Simulation summary

Q: What does HSE06 hybrid DFT give for LaTaO4 (Cmc21) (+1% uniaxial strain along [010])?
A: The calculated E_gap is 4.96 eV.

Task: estimate the SCAN0 result for Na4SiCN4 (C2/m, No. 12).
Answer: calculated E_gap 3.11 eV

Q: What does rVV10 give for CrSeTe (P3m1)?
A: The calculated E_gap is 0.00 eV.

Q: What does GGA-PBEsol give for BeCdSi2As4 (I-4, No. 82)?
A: The calculated E_gap is 1.03 eV.

Task: estimate the optPBE-vdW result for Ge2SiC (P3m1).
Answer: calculated E_gap 0.00 eV

Task: estimate the HSE06 hybrid DFT result for ordered CdS0.4Te0.6 (I-4m2, No. 119).
Answer: calculated E_gap 1.40 eV

Task: estimate the HSE06+D3 result for P2SSe2 (R-3m).
Answer: calculated E_gap 0.58 eV

Task: estimate the HSE06 hybrid DFT result for MgCd2Zn3Te6 (P3m1, No. 156).
Answer: calculated E_gap 1.76 eV

Q: What does GW (G0W0 from r2SCAN) give for Li5InO4 (P2/m, No. 10)?
A: The calculated E_gap is 5.68 eV.

When Ge0.2Si0.8 (alloy, amorphous) is measured, the optical gap is 1.62 eV (film, hydrogenated (a-Si1-xGex:H), glow discharge).
Q: What does evGW@r2SCAN give for ordered Ge0.2Si0.8 (I-4m2, No. 119) (external pressure of 0.5 GPa)?
A: The calculated E_gap is 1.12 eV.

Task: estimate the revPBE0 result for Li2MoOF5 (Cm, No. 8).
Answer: calculated E_gap 4.16 eV

Task: estimate the r2SCAN meta-GGA result for Ga3NAs2 (P3m1, No. 156) (external pressure of 1.5 GPa).
Answer: calculated E_gap 0.00 eV